Calculated properties

Q: What does PBE give for orthorhombic Ag1 Ga1 O2 [No. 33]?
A: The D$_{calc}$ is 6.12 g/cc, the E$_{compound}$ − E$_{competing}$ phases is 79 meV atom⁻¹ and the atomization energy per atom is 3.99 eV/atom.

Q: What does r2SCAN give for orthorhombic P1 Pd1 S1 [No. 36]?
A: The D$_{calc}$ is 4.92 g/cc, the E$_{compound}$ − E$_{competing}$ phases is 28 meV atom⁻¹ and the atomization energy per atom is 3.96 eV/atom.
Experiment gives P1 Pd1 S1 (Pbcn) a density of 5.13 g/cm³ (single crystal, directly measured).

Task: estimate the PBE result for orthorhombic Cl6 Cr1 Cs1 Ti1 [No. 74].
Answer: D$_{calc}$ 2.81 g/cc, atomization energy per atom 3.59 eV/atom and DOS(E$_{F}$) 0.44 per eV per atom

Task: estimate the r2SCAN+D4 result for tetragonal C1 N2 Zn1 [No. 122].
Answer: D$_{calc}$ 3.40 g/cc and E$_{compound}$ − E$_{competing}$ phases -126 meV atom⁻¹

Task: estimate the r2SCAN result for tetragonal La1 Sb1 Sm1 [No. 129].
Answer: D$_{calc}$ 7.08 g/cc, E$_{compound}$ − E$_{competing}$ phases 15 meV atom⁻¹ and DOS(E$_{F}$) 0.72 per eV per atom

Q: What does r2SCAN give for RbNbWO6 [Ima2]?
A: The D$_{calc}$ is 5.43 g/cc and the atomization energy per atom is 6.19 eV/atom.

Q: What does r2SCAN give for tetragonal F4 Na1 Y1 [No. 141]?
A: The D$_{calc}$ is 4.00 g/cc, the E$_{compound}$ − E$_{competing}$ phases is 18 meV atom⁻¹ and the atomization energy per atom is 5.43 eV/atom.
In experiments on F4 Na1 Y1 (β, fluorite structure, Fm-3m), the density is 3.87 g/cm³ (298 K).

Task: estimate the r2SCAN+D4 result for 2H-WSe$_{2}$ [No. 194].
Answer: D$_{calc}$ 8.37 g/cc and E$_{compound}$ − E$_{competing}$ phases 22 meV atom⁻¹
In experiments on it, the density is 9.2 g/cm³.

Q: What does r2SCAN give for hexagonal Fe3 Sb1 [No. 194]?
A: The D$_{calc}$ is 8.36 g/cc, the E$_{compound}$ − E$_{competing}$ phases is 72 meV atom⁻¹, the atomization energy per atom is 4.06 eV/atom and the DOS(E$_{F}$) is 0.46 per eV per atom.

Q: What does r2SCAN give for LiBr [P63/mmc]?
A: The D$_{calc}$ is 3.52 g/cc, the E$_{compound}$ − E$_{competing}$ phases is 17 meV atom⁻¹ and the atomization energy per atom is 3.18 eV/atom.
In experiments on LiBr (Fm-3m), the density is 3464 kg/m³ (298 K) and the cohesive energy is 614 kJ/mol (heats of formation).

Task: estimate the r2SCAN result for tetragonal Cu1 F5 Na2 [No. 83].
Answer: D$_{calc}$ 2.93 g/cc, E$_{compound}$ − E$_{competing}$ phases 77 meV atom⁻¹ and atomization energy per atom 3.62 eV/atom

Q: What does r2SCAN give for tetragonal As2 Ba1 Pt1 Ru1 [No. 139]?
A: The D$_{calc}$ is 8.90 g/cc, the E$_{compound}$ − E$_{competing}$ phases is 66 meV atom⁻¹, the atomization energy per atom is 4.75 eV/atom and the DOS(E$_{F}$) is 0.53 per eV per atom.

Task: estimate the r2SCAN result for double perovskite Sr2CoReO6.
Answer: D$_{calc}$ 7.05 g/cc, E$_{compound}$ − E$_{competing}$ phases -17 meV atom⁻¹ and atomization energy per atom 5.63 eV/atom

Task: estimate the PBE result for CaZnSbF [P4/nmm].
Answer: D$_{calc}$ 4.99 g/cc, E$_{compound}$ − E$_{competing}$ phases 47 meV atom⁻¹ and atomization energy per atom 3.42 eV/atom

Q: What does r2SCAN give for Fe9Co4Si3 [P-43m]?
A: The D$_{calc}$ is 7.81 g/cc, the E$_{compound}$ − E$_{competing}$ phases is 32 meV atom⁻¹, the atomization energy per atom is 4.93 eV/atom and the DOS(E$_{F}$) is 0.54 per eV per atom.

Task: estimate the r2SCAN result for hexagonal O3 Os1 [No. 191].
Answer: D$_{calc}$ 7.01 g/cc, E$_{compound}$ − E$_{competing}$ phases 16 meV atom⁻¹, atomization energy per atom 5.20 eV/atom and DOS(E$_{F}$) 0.40 per eV per atom

Q: What does PBE give for orthorhombic O7 S1 Te2 [No. 31]?
A: The D$_{calc}$ is 4.23 g/cc, the E$_{compound}$ − E$_{competing}$ phases is -49 meV atom⁻¹ and the atomization energy per atom is 4.10 eV/atom.
In experiments on O7 S1 Te2 (Pmn21), the density is 4.61 g/cm³ (calculated from X-ray cell).

Task: estimate the r2SCAN result for rhombohedral In1 Nb1 O3 [No. 160].
Answer: D$_{calc}$ 6.19 g/cc, E$_{compound}$ − E$_{competing}$ phases 180 meV atom⁻¹ and atomization energy per atom 5.64 eV/atom

Task: estimate the r2SCAN+rVV10 result for lithiated spinel LiVO$_{2}$.
Answer: D$_{calc}$ 4.34 g/cc, E$_{compound}$ − E$_{competing}$ phases 46 meV atom⁻¹ and atomization energy per atom 5.65 eV/atom
When it is measured, the density is 4.23 g/cm³ (high-pressure form, cubic, single crystal).

Q: What does r2SCAN give for orthorhombic Co2 Ga1 Lu6 [No. 71]?
A: The D$_{calc}$ is 10.35 g/cc, the E$_{compound}$ − E$_{competing}$ phases is 0 meV atom⁻¹, the atomization energy per atom is 4.51 eV/atom and the DOS(E$_{F}$) is 0.73 per eV per atom.

Q: What does r2SCAN+rVV10 give for monoclinic Au2 Hg1 S2 [No. 15]?
A: The D$_{calc}$ is 8.91 g/cc, the E$_{compound}$ − E$_{competing}$ phases is 67 meV atom⁻¹ and the atomization energy per atom is 2.98 eV/atom.

Task: estimate the r2SCAN result for trigonal Mg2 N2 Sr1 [No. 164].
Answer: D$_{calc}$ 3.80 g/cc and atomization energy per atom 3.83 eV/atom

Q: What does r2SCAN+rVV10 give for trigonal Cu4 Na1 S4 [No. 164]?
A: The D$_{calc}$ is 4.37 g/cc, the E$_{compound}$ − E$_{competing}$ phases is 71 meV atom⁻¹, the atomization energy per atom is 3.74 eV/atom and the DOS(E$_{F}$) is 0.96 per eV per atom.

Task: estimate the PBE result for monoclinic Hf1 O5 W1 [No. 15].
Answer: D$_{calc}$ 5.89 g/cc, E$_{compound}$ − E$_{competing}$ phases 70 meV atom⁻¹ and atomization energy per atom 7.00 eV/atom

Q: What does r2SCAN+U+rVV10 give for monoclinic Br5 Mn1 Mo1 [No. 12]?
A: The D$_{calc}$ is 4.30 g/cc.

Q: What does r2SCAN give for orthorhombic Nb1 Re1 Si4 [No. 65]?
A: The D$_{calc}$ is 7.96 g/cc, the atomization energy per atom is 5.86 eV/atom and the DOS(E$_{F}$) is 0.09 per eV per atom.

Task: estimate the r2SCAN result for orthorhombic Ga1 Gd2 Ni2 [No. 71].
Answer: D$_{calc}$ 8.89 g/cc, E$_{compound}$ − E$_{competing}$ phases -15 meV atom⁻¹, atomization energy per atom 4.54 eV/atom and DOS(E$_{F}$) 0.74 per eV per atom

Q: What does r2SCAN give for alpha-Co [No. 194]?
A: The D$_{calc}$ is 9.21 g/cc, the E$_{compound}$ − E$_{competing}$ phases is 34 meV atom⁻¹, the atomization energy per atom is 4.70 eV/atom and the DOS(E$_{F}$) is 0.79 per eV per atom.
Experiment gives it a density of 8.9 g/cm³ (α, hcp, 293 K) and a cohesive energy of 4.44 eV per atom (heat of atomization).

Q: What does r2SCAN give for Cr3B [Pm-3n]?
A: The D$_{calc}$ is 7.11 g/cc, the E$_{compound}$ − E$_{competing}$ phases is 267 meV atom⁻¹, the atomization energy per atom is 4.11 eV/atom and the DOS(E$_{F}$) is 0.50 per eV per atom.

Task: estimate the PBE result for monoclinic I2 O1 Ta1 [No. 12].
Answer: D$_{calc}$ 5.94 g/cc, E$_{compound}$ − E$_{competing}$ phases -14 meV atom⁻¹ and atomization energy per atom 4.79 eV/atom

Task: estimate the r2SCAN+rVV10 result for BaMn2GeTe [I4mm].
Answer: D$_{calc}$ 5.79 g/cc, E$_{compound}$ − E$_{competing}$ phases 237 meV atom⁻¹ and atomization energy per atom 3.88 eV/atom

Q: What does r2SCAN give for tetragonal Fe5 Ge3 Ru4 [No. 139]?
A: The D$_{calc}$ is 9.76 g/cc, the E$_{compound}$ − E$_{competing}$ phases is 18 meV atom⁻¹, the atomization energy per atom is 5.18 eV/atom and the DOS(E$_{F}$) is 0.52 per eV per atom.